Formula & Space group & System & Method & Remark & Result \\
\hline
B2CS & R3m & +1.2% biaxial strain in the (11-20) plane & DFT-PBEsol & - & calculated E_gap 0.7 eV \\
AsCdGeP & R3m, No. 160 & -3% axial strain along [0001] at fixed cross-section & PET-OMAD-S (machine-learned potential) & - & E(ε) − E(0) 7.547 meV atom⁻¹; uniaxial stress (tension positive) -3.395 GPa \\
HfSi2W & Pmc21, No. 26 & - & DFT-PBEsol & - & enthalpy of formation -0.4 eV/atom \\
In4Te2SeS & P3m1 & -3% biaxial strain in the (0001) plane & DFT (LDA) & - & E(ε) − E(0) 13.42 meV atom⁻¹; average in-plane stress (σ_xx + σ_yy)/2 (tensile > 0) -2.489 GPa \\
Au3Al & Pm-3m & - & EAM (force field) & - & G_Hill 26.21 GPa; Young's modulus (Voigt–Reuss–Hill average) 73.85 GPa; elastic constant C11 156.4 GPa; elastic constant C12 124.8 GPa; elastic constant C44 36.76 GPa; Poisson's ratio (Voigt–Reuss–Hill average) 0.409 \\
HfSi4TiW2 & Pmm2, No. 25 & - & PW91 & - & electronic density of states near the Fermi level (within about 0.2 eV) 0.464 states/eV per atom \\
AlInO6Zn3 & R3m, No. 160 & +2% axial strain along [0001] at fixed cross-section & HSE06+D3(BJ) & - & calculated E_gap 3.0 eV \\
Ag3In & P-3m1, No. 164 & (0001)-plane biaxial strain: +2.4%, cell clamped out of plane & WC & - & electronic density of states near the Fermi level (within about 0.2 eV) 0.288 states/eV per atom \\
CSi & Pmm2, No. 25 & - & GFN1-xTB (tight binding) & - & electronic density of states near the Fermi level (within about 0.4 eV) 0.207 states/eV per atom \\
LiMg10Pb & P-62m, No. 189 & - & DFT-PBEsol & - & crystal density 2.794 g/cc; average nearest-neighbor distance 3.145 Å; unit-cell parameter a 5.501 Å; unit cell dimension c 10.37 Å; average distance from the Li site to its 12 nearest neighbors 3.156 Å \\
YSc2In2N5 & Cmcm & - & PET-OMAD-S (machine-learned potential) & - & G_Hill 110.6 GPa; Young's modulus (Voigt–Reuss–Hill average) 274.8 GPa; highest Γ-point phonon frequency of the simulation cell 582.4 cm⁻¹; ΔE vs. I4mm order -0.536 meV atom⁻¹; Poisson's ratio (Voigt–Reuss–Hill average) 0.242; polycrystalline P-wave velocity 7.123 km/s \\
SnGe & Imm2 & - & DFT-PBEsol & - & volume per atom 29 Å³/atom \\
PbSiSn2 & Pmm2, No. 25 & -0.75% (001) biaxial strain & LAK & - & volume per atom 34 Å³/atom \\
BiSb3Se6 & - & two-dimensional crystal & AM05 & - & electron affinity 4.8 eV \\
Li2TaNbSe6 & R3 & - & SevenNet-0 (machine-learned potential) & - & lowest q = 0 optical phonon frequency ν_opt (minus sign if imaginary) 50.00 cm⁻¹ \\
SSe3SiSn & - & two-dimensional crystal, keeping the SnGeSSe3 lattice & DFT-PBEsol & doubtful & electron affinity 5.6 eV \\